DFT results

one-shot HSE06 on r²SCAN+rVV10 orbitals and geometries gives a polar o-phase (Pca21) ZrO2 (111) film with 5 layers of metal ions and vacuum on both sides (bulk P along [001], HCl surface density of 1 per 46 Å² on each of the two faces) (remark: not checked against measurements) an energy of the crystal that it was cut from relative to the bulk monoclinic (P21/c) phase of 62.4 meV per cation.